Relaxed structures from a DFT study of interstitial Ni at the Frank partial of vacancy type in Si (Fd-3m)

They can include metastable forms and reference structures, such as a clean host or a free molecule. Learned potentials proposed many of the starting structures, and made any amorphous part.

The defect in the dipole's cell (NiSi616, charge -2), relaxed in r2SCAN:
617
Lattice="21.269 -20.057 -2.2998 19.0102 20.057 1.6686 0 0 15.3992" pbc="T T T"
Si 31.872 -7.046 -0.556
Si 34.043 -6.039 -0.587
Si 34.064 -3.648 -0.612
Si 29.598 -3.227 -0.592
Si 36.292 -2.78 -0.622
Si 23.002 -13.391 -0.361
Si 23.037 -11.039 -0.365
Si 29.723 -10.606 -0.446
Si 25.267 -10.175 -0.394
Si 25.302 -7.817 -0.394
Si 20.749 -7.296 -0.357
Si 27.491 -6.822 -0.433
Si 20.742 -4.987 -0.351
Si 27.507 -4.45 -0.416
Si 22.947 -4.211 -0.361
Si 18.595 -1.135 -0.365
Si 18.444 -17.272 -0.338
Si 20.715 -16.524 -0.346
Si 20.746 -14.174 -0.341
Si 16.188 -13.319 -0.303
Si 16.204 -10.956 -0.294
Si 18.488 -10.339 -0.329
Si 18.507 -8.019 -0.336
Si 14.021 -6.879 -0.292
Si 14.036 -4.546 -0.327
Si 16.343 -4.167 -0.343
Si 22.771 -1.928 -0.292
Si 11.76 -9.714 -0.194
Si 11.731 -7.328 -0.162
Si 24.883 -1.105 -0.215
Si 7.358 -6.058 -0.082
Si 24.89 1.163 -0.132
Si 7.391 -3.642 -0.041
Si 9.659 -2.89 -0.046
Si 2.819 -0.388 0.043
Si 27.196 1.392 0.028
Si 7.305 0.432 0.131
Si 9.541 -0.354 0.244
Si 30.787 0.351 1.037
Si 33.006 -0.427 1.19
Si 30.762 -3.901 1.342
Si 32.932 -2.86 1.309
Si 13.175 -1.366 1.277
Si 39.709 -0.378 1.304
Si 37.466 0.401 1.28
Si 30.615 2.909 1.315
Si 32.884 3.659 1.345
Si 30.734 -6.323 1.377
Si 15.453 -1.134 1.435
Si 32.924 6.077 1.405
Si 26.371 -13.268 1.538
Si 26.409 -10.894 1.526
Si 28.585 -9.89 1.486
Si 28.633 -7.504 1.482
Si 24.14 -7.145 1.539
Si 26.326 -3.868 1.536
Si 15.421 1.132 1.532
Si 28.547 7.375 1.502
Si 28.517 9.754 1.529
Si 21.863 -17.289 1.576
Si 24.119 -16.496 1.57
Si 17.322 -14.121 1.613
Si 24.145 -14.134 1.561
Si 19.6 -13.423 1.589
Si 19.631 -11.083 1.591
Si 21.887 -10.319 1.565
Si 15.11 -10.096 1.639
Si 21.91 -7.986 1.564
Si 15.11 -7.751 1.627
Si 17.401 -7.242 1.592
Si 17.423 -4.943 1.582
Si 24.135 -4.816 1.556
Si 19.643 -4.227 1.576
Si 12.965 -3.654 1.596
Si 19.612 -1.92 1.567
Si 21.757 -1.151 1.629
Si 17.53 1.953 1.605
Si 26.26 6.909 1.616
Si 24.077 10.976 1.617
Si 24.094 13.337 1.626
Si 12.835 -10.65 1.711
Si 26.08 -1.579 1.716
Si 21.714 1.15 1.673
Si 17.343 4.233 1.68
Si 23.93 4.187 1.668
Si 12.755 4.433 1.739
Si 26.229 4.577 1.66
Si 19.545 5.006 1.671
Si 19.536 7.314 1.677
Si 14.975 7.819 1.715
Si 21.777 8.037 1.657
Si 15.014 10.178 1.715
Si 21.794 10.356 1.651
Si 17.243 11.049 1.686
Si 17.28 13.401 1.682
Si 19.535 14.187 1.662
Si 19.566 16.536 1.668
Si 21.838 17.286 1.661
Si 8.412 -6.996 1.83
Si 10.658 -6.371 1.788
Si 10.66 -3.954 1.837
Si 23.862 1.913 1.769
Si 12.787 6.811 1.754
Si 10.559 10.609 1.768
Si 3.977 -3.558 1.911
Si 6.246 -2.81 1.901
Si 3.991 2.79 1.944
Si 10.682 3.145 1.933
Si 6.223 3.649 1.935
Si 6.241 6.041 1.91
Si 8.412 7.048 1.878
Si 6.192 -0.398 2.031
Si 27.687 0.134 2.018
Si 3.956 0.399 1.98
Si 10.557 0.678 2.227
Si 29.734 -0.648 2.909
Si 12.599 -0.117 3.144
Si 34.098 0.411 3.145
Si 34.062 -3.642 3.239
Si 29.598 -3.125 3.237
Si 36.292 -2.778 3.228
Si 36.332 -0.386 3.195
Si 31.875 -7.05 3.299
Si 34.043 -6.034 3.263
Si 34.024 2.824 3.263
Si 36.296 3.573 3.258
Si 29.615 3.958 3.314
Si 31.865 7.018 3.345
Si 29.724 -10.607 3.405
Si 27.495 -6.804 3.417
Si 27.532 -4.425 3.431
Si 16.452 -1.898 3.38
Si 29.621 6.383 3.383
Si 18.438 -17.272 3.509
Si 20.711 -16.523 3.502
Si 20.745 -14.174 3.509
Si 23.001 -13.39 3.489
Si 16.185 -13.321 3.546
Si 23.038 -11.038 3.485
Si 18.486 -10.342 3.521
Si 25.268 -10.17 3.456
Si 18.504 -8.023 3.514
Si 25.307 -7.81 3.456
Si 20.746 -7.301 3.493
Si 20.736 -4.994 3.499
Si 14.036 -4.547 3.522
Si 16.343 -4.168 3.506
Si 22.939 -4.221 3.49
Si 18.596 -1.135 3.483
Si 18.545 1.166 3.53
Si 14.211 1.59 3.451
Si 25.171 7.772 3.547
Si 25.169 10.116 3.535
Si 27.442 10.677 3.469
Si 16.202 -10.959 3.556
Si 14.019 -6.882 3.557
Si 22.758 -1.941 3.559
Si 24.867 -1.121 3.633
Si 20.691 1.934 3.59
Si 27.313 3.67 3.574
Si 13.955 3.877 3.64
Si 20.639 4.241 3.594
Si 16.146 4.827 3.615
Si 22.855 4.96 3.592
Si 16.142 7.156 3.632
Si 22.881 7.259 3.579
Si 18.372 7.998 3.607
Si 18.394 10.331 3.607
Si 13.874 10.899 3.647
Si 20.65 11.097 3.581
Si 13.912 13.274 3.636
Si 20.68 13.436 3.583
Si 16.136 14.145 3.611
Si 22.958 14.136 3.559
Si 16.164 16.507 3.603
Si 18.419 17.302 3.596
Si 11.76 -9.719 3.653
Si 11.73 -7.332 3.686
Si 24.834 1.146 3.727
Si 11.65 7.506 3.691
Si 11.699 9.893 3.687
Si 7.358 -6.055 3.77
Si 7.391 -3.64 3.811
Si 9.659 -2.889 3.805
Si 9.553 6.316 3.801
Si 2.819 -0.388 3.894
Si 0.575 0.392 3.869
Si 27.111 1.379 3.887
Si 7.359 2.865 3.864
Si 9.534 3.891 3.851
Si 7.306 0.432 3.982
Si 9.542 -0.354 4.095
Si 30.742 0.364 4.913
Si 32.978 -0.42 5.04
Si 13.176 -1.366 5.127
Si 37.464 0.402 5.132
Si 30.729 -6.306 5.218
Si 30.747 -3.877 5.168
Si 32.924 -2.853 5.157
Si 39.708 -0.378 5.156
Si 30.617 2.903 5.209
Si 32.885 3.656 5.209
Si 28.585 -9.886 5.334
Si 28.634 -7.498 5.328
Si 15.454 -1.135 5.284
Si 32.92 6.074 5.254
Si 28.554 7.345 5.336
Si 21.86 -17.289 5.425
Si 24.117 -16.495 5.419
Si 24.145 -14.134 5.411
Si 19.599 -13.423 5.439
Si 26.372 -13.267 5.387
Si 19.63 -11.084 5.441
Si 26.41 -10.891 5.375
Si 21.887 -10.319 5.414
Si 21.91 -7.986 5.413
Si 17.4 -7.243 5.442
Si 24.14 -7.145 5.388
Si 17.42 -4.944 5.432
Si 24.138 -4.816 5.404
Si 19.64 -4.229 5.427
Si 26.33 -3.866 5.379
Si 12.964 -3.655 5.445
Si 19.607 -1.922 5.418
Si 15.424 1.131 5.378
Si 28.522 9.734 5.369
Si 17.32 -14.122 5.463
Si 15.11 -10.096 5.489
Si 15.109 -7.752 5.477
Si 21.751 -1.153 5.479
Si 21.693 1.148 5.53
Si 17.534 1.952 5.451
Si 17.342 4.232 5.53
Si 23.941 4.182 5.513
Si 26.247 4.564 5.498
Si 19.544 5.006 5.522
Si 26.263 6.899 5.463
Si 19.536 7.313 5.527
Si 21.778 8.037 5.507
Si 21.794 10.356 5.501
Si 17.242 11.048 5.536
Si 24.077 10.976 5.468
Si 24.094 13.338 5.476
Si 17.279 13.401 5.533
Si 19.534 14.187 5.513
Si 19.566 16.537 5.519
Si 21.838 17.286 5.511
Si 12.836 -10.65 5.561
Si 10.659 -6.374 5.636
Si 26.075 -1.579 5.563
Si 23.835 1.911 5.63
Si 12.755 4.432 5.589
Si 12.786 6.81 5.604
Si 14.975 7.818 5.565
Si 15.014 10.178 5.566
Si 10.561 10.607 5.62
Si 8.415 -7.004 5.676
Si 10.66 -3.956 5.686
Si 8.412 7.048 5.728
Si 3.977 -3.558 5.761
Si 6.246 -2.808 5.752
Si 3.956 0.4 5.831
Si 3.992 2.791 5.795
Si 10.681 3.145 5.782
Si 6.223 3.649 5.786
Si 6.241 6.041 5.76
Si 6.192 -0.397 5.881
Si 27.688 0.129 5.867
Si 10.559 0.678 6.077
Si 29.729 -0.667 6.787
Si 36.323 -0.386 7.043
Si 12.601 -0.117 6.994
Si 34.086 0.411 6.994
Si 31.869 -7.04 7.143
Si 34.04 -6.031 7.111
Si 34.057 -3.639 7.087
Si 29.602 -3.134 7.089
Si 36.288 -2.778 7.078
Si 34.029 2.824 7.12
Si 36.299 3.572 7.111
Si 16.45 -1.899 7.23
Si 29.622 3.97 7.185
Si 29.621 6.389 7.238
Si 31.866 7.018 7.197
Si 23.002 -13.389 7.338
Si 23.039 -11.037 7.334
Si 29.723 -10.604 7.253
Si 25.269 -10.169 7.305
Si 25.308 -7.809 7.305
Si 20.746 -7.301 7.343
Si 27.498 -6.801 7.266
Si 20.737 -4.994 7.348
Si 27.529 -4.422 7.28
Si 22.94 -4.221 7.339
Si 18.593 -1.136 7.333
Si 14.216 1.59 7.3
Si 27.446 10.664 7.313
Si 18.439 -17.272 7.362
Si 20.712 -16.523 7.353
Si 20.745 -14.174 7.359
Si 16.185 -13.322 7.397
Si 16.202 -10.959 7.406
Si 18.486 -10.342 7.371
Si 18.504 -8.023 7.364
Si 14.019 -6.882 7.407
Si 14.035 -4.548 7.372
Si 16.342 -4.169 7.356
Si 22.756 -1.941 7.409
Si 18.534 1.165 7.383
Si 20.677 1.934 7.445
Si 27.318 3.671 7.424
Si 20.642 4.241 7.442
Si 22.862 4.958 7.437
Si 22.882 7.256 7.427
Si 25.173 7.767 7.394
Si 25.171 10.112 7.383
Si 20.649 11.097 7.431
Si 20.68 13.436 7.433
Si 22.958 14.137 7.409
Si 18.418 17.302 7.446
Si 11.76 -9.719 7.504
Si 11.729 -7.332 7.536
Si 24.864 -1.121 7.482
Si 13.955 3.876 7.489
Si 16.145 4.826 7.465
Si 16.143 7.154 7.481
Si 11.65 7.505 7.542
Si 18.372 7.998 7.456
Si 11.699 9.892 7.538
Si 18.394 10.331 7.456
Si 13.873 10.9 7.496
Si 13.911 13.276 7.486
Si 16.136 14.146 7.461
Si 16.163 16.508 7.454
Si 7.359 -6.058 7.616
Si 24.832 1.146 7.575
Si 7.391 -3.642 7.658
Si 9.66 -2.891 7.653
Si 2.818 -0.387 7.744
Si 0.574 0.392 7.72
Si 27.109 1.381 7.729
Si 7.359 2.865 7.714
Si 9.534 3.89 7.701
Si 9.553 6.316 7.652
Si 7.306 0.432 7.831
Si 9.542 -0.354 7.944
Si 30.735 0.366 8.781
Si 32.972 -0.42 8.895
Si 30.746 -3.88 9.023
Si 32.922 -2.854 9.01
Si 13.176 -1.366 8.977
Si 39.704 -0.378 9.004
Si 37.458 0.401 8.981
Si 30.729 -6.308 9.07
Si 15.454 -1.134 9.135
Si 30.616 2.903 9.076
Si 32.884 3.656 9.065
Si 32.92 6.073 9.106
Si 26.371 -13.267 9.237
Si 26.409 -10.891 9.225
Si 28.585 -9.886 9.184
Si 28.633 -7.498 9.179
Si 24.141 -7.145 9.238
Si 26.329 -3.867 9.229
Si 15.422 1.132 9.232
Si 28.553 7.347 9.191
Si 28.522 9.735 9.221
Si 21.863 -17.289 9.274
Si 24.119 -16.495 9.268
Si 17.321 -14.121 9.314
Si 24.145 -14.134 9.26
Si 19.6 -13.422 9.288
Si 19.631 -11.083 9.29
Si 21.888 -10.319 9.264
Si 15.11 -10.096 9.339
Si 21.91 -7.986 9.263
Si 15.109 -7.751 9.326
Si 17.401 -7.242 9.292
Si 17.421 -4.944 9.282
Si 24.138 -4.816 9.254
Si 19.641 -4.228 9.276
Si 12.965 -3.654 9.295
Si 19.607 -1.921 9.268
Si 21.751 -1.153 9.33
Si 17.531 1.953 9.307
Si 26.247 4.564 9.348
Si 26.263 6.899 9.314
Si 21.795 10.355 9.349
Si 24.078 10.974 9.315
Si 24.094 13.336 9.325
Si 12.835 -10.65 9.411
Si 26.072 -1.58 9.412
Si 21.689 1.148 9.379
Si 17.343 4.232 9.379
Si 23.941 4.182 9.362
Si 12.755 4.431 9.439
Si 19.545 5.006 9.369
Si 19.537 7.313 9.376
Si 14.976 7.818 9.414
Si 21.778 8.036 9.355
Si 15.014 10.178 9.415
Si 17.243 11.049 9.386
Si 17.28 13.401 9.382
Si 19.535 14.187 9.362
Si 19.566 16.537 9.369
Si 21.837 17.287 9.361
Si 8.413 -7 9.525
Si 10.659 -6.372 9.486
Si 10.66 -3.954 9.536
Si 23.831 1.911 9.477
Si 12.788 6.809 9.453
Si 10.558 10.613 9.467
Si 3.977 -3.558 9.61
Si 6.247 -2.81 9.6
Si 3.991 2.791 9.643
Si 10.683 3.144 9.632
Si 6.223 3.65 9.635
Si 6.241 6.042 9.609
Si 8.412 7.05 9.577
Si 6.193 -0.398 9.73
Si 27.683 0.13 9.706
Si 3.957 0.4 9.68
Si 10.558 0.678 9.926
Si 29.712 -0.662 10.653
Si 12.599 -0.118 10.844
Si 34.08 0.411 10.849
Si 34.06 -3.645 10.935
Si 29.595 -3.133 10.941
Si 36.289 -2.779 10.928
Si 36.319 -0.386 10.894
Si 31.873 -7.048 10.99
Si 34.042 -6.036 10.959
Si 34.026 2.825 10.976
Si 36.298 3.572 10.962
Si 31.866 7.019 11.047
Si 29.724 -10.606 11.102
Si 27.495 -6.804 11.116
Si 27.528 -4.426 11.13
Si 16.452 -1.897 11.081
Si 29.614 3.963 11.054
Si 29.622 6.385 11.093
Si 18.444 -17.273 11.209
Si 20.715 -16.523 11.202
Si 20.746 -14.173 11.208
Si 23.002 -13.389 11.188
Si 16.192 -13.313 11.247
Si 23.039 -11.037 11.184
Si 18.489 -10.338 11.221
Si 25.268 -10.17 11.155
Si 18.506 -8.02 11.214
Si 25.307 -7.81 11.155
Si 20.748 -7.3 11.193
Si 20.738 -4.992 11.198
Si 14.036 -4.546 11.222
Si 16.343 -4.168 11.206
Si 22.941 -4.221 11.189
Si 18.595 -1.135 11.184
Si 18.54 1.166 11.236
Si 14.212 1.59 11.151
Si 25.172 7.769 11.244
Si 25.17 10.113 11.232
Si 27.444 10.671 11.161
Si 16.206 -10.953 11.256
Si 14.02 -6.881 11.257
Si 22.757 -1.941 11.259
Si 24.866 -1.122 11.335
Si 20.685 1.935 11.299
Si 27.309 3.671 11.277
Si 13.955 3.876 11.339
Si 20.64 4.241 11.291
Si 16.146 4.826 11.315
Si 22.858 4.959 11.284
Si 16.143 7.155 11.331
Si 22.882 7.258 11.277
Si 18.372 7.998 11.306
Si 18.394 10.331 11.306
Si 13.873 10.9 11.344
Si 20.65 11.097 11.28
Si 13.911 13.275 11.332
Si 20.681 13.436 11.282
Si 16.135 14.146 11.31
Si 22.958 14.136 11.258
Si 16.161 16.508 11.302
Si 18.417 17.303 11.296
Si 11.76 -9.716 11.353
Si 11.73 -7.33 11.386
Si 24.823 1.144 11.422
Si 11.65 7.505 11.389
Si 11.698 9.893 11.384
Si 7.358 -6.057 11.467
Si 7.391 -3.641 11.508
Si 9.66 -2.89 11.504
Si 9.553 6.316 11.5
Si 2.819 -0.388 11.592
Si 0.575 0.392 11.567
Si 27.098 1.38 11.565
Si 7.359 2.865 11.563
Si 9.534 3.891 11.55
Si 7.306 0.432 11.68
Si 9.542 -0.354 11.794
Si 30.738 0.297 12.664
Si 13.176 -1.366 12.827
Si 32.983 -0.437 12.755
Si 37.465 0.4 12.826
Si 30.733 -6.318 12.916
Si 30.753 -3.893 12.864
Si 32.931 -2.866 12.861
Si 39.709 -0.379 12.852
Si 32.898 3.673 12.924
Si 28.586 -9.89 13.033
Si 28.634 -7.503 13.027
Si 15.454 -1.135 12.985
Si 30.621 2.981 12.975
Si 32.929 6.086 12.956
Si 28.55 7.36 13.036
Si 21.862 -17.289 13.125
Si 24.118 -16.496 13.118
Si 24.145 -14.134 13.11
Si 19.601 -13.421 13.139
Si 26.372 -13.268 13.086
Si 19.632 -11.082 13.14
Si 26.409 -10.893 13.074
Si 21.888 -10.318 13.114
Si 21.911 -7.984 13.113
Si 17.404 -7.239 13.142
Si 24.141 -7.143 13.088
Si 17.424 -4.941 13.132
Si 24.14 -4.813 13.104
Si 19.644 -4.226 13.127
Si 26.33 -3.861 13.078
Si 12.965 -3.654 13.145
Si 19.61 -1.919 13.119
Si 15.422 1.131 13.081
Si 28.52 9.744 13.068
Si 17.324 -14.12 13.163
Si 15.114 -10.089 13.189
Si 15.112 -7.746 13.177
Si 21.754 -1.15 13.18
Si 21.703 1.15 13.235
Si 17.531 1.953 13.156
Si 17.343 4.232 13.229
Si 23.933 4.185 13.21
Si 26.235 4.57 13.195
Si 19.546 5.006 13.22
Si 26.262 6.903 13.165
Si 19.536 7.314 13.226
Si 21.778 8.037 13.205
Si 21.795 10.356 13.2
Si 17.242 11.048 13.235
Si 24.078 10.975 13.165
Si 24.094 13.337 13.175
Si 17.279 13.4 13.231
Si 19.534 14.187 13.212
Si 19.566 16.536 13.217
Si 21.838 17.286 13.21
Si 12.84 -10.639 13.261
Si 10.659 -6.373 13.336
Si 26.08 -1.571 13.263
Si 23.849 1.913 13.336
Si 12.755 4.432 13.289
Si 12.786 6.81 13.303
Si 14.975 7.818 13.264
Si 15.013 10.178 13.264
Si 10.561 10.608 13.315
Si 8.413 -7 13.376
Si 10.66 -3.955 13.387
Si 8.413 7.049 13.426
Si 3.977 -3.558 13.46
Si 6.246 -2.809 13.45
Si 27.724 0.144 13.532
Si 3.956 0.399 13.529
Si 3.992 2.791 13.493
Si 10.681 3.144 13.482
Si 6.223 3.649 13.484
Si 6.241 6.041 13.459
Si 6.192 -0.398 13.58
Si 10.557 0.678 13.776
Si 29.707 -0.816 14.438
Ni 29.909 1.502 14.593
Si 36.335 -0.388 14.741
Si 12.599 -0.117 14.694
Si 34.103 0.41 14.69
Si 34.043 2.823 14.818
Si 36.309 3.573 14.81
Si 16.452 -1.897 14.931
Si 29.583 4.054 14.9
Si 31.877 7.033 14.898
Si 14.212 1.591 15.001
Si 29.623 6.452 14.955
Si 27.443 10.671 15.013
Si 18.539 1.166 15.084
Si 20.683 1.935 15.147
Si 27.294 3.705 15.134
Si 20.641 4.242 15.142
Si 22.859 4.96 15.137
Si 22.88 7.258 15.128
Si 25.17 7.771 15.094
Si 25.17 10.115 15.083
Si 20.65 11.097 15.13
Si 20.68 13.436 15.132
Si 22.958 14.136 15.108
Si 18.419 17.302 15.145
Si 13.955 3.877 15.189
Si 16.146 4.827 15.164
Si 16.142 7.155 15.181
Si 11.649 7.505 15.241
Si 18.372 7.998 15.156
Si 11.698 9.893 15.236
Si 18.394 10.331 15.155
Si 13.873 10.899 15.195
Si 13.911 13.274 15.183
Si 16.136 14.145 15.16
Si 16.163 16.507 15.151
Si 0.575 0.392 15.417
Si 7.358 2.865 15.413
Si 9.534 3.89 15.401
Si 9.553 6.316 15.351
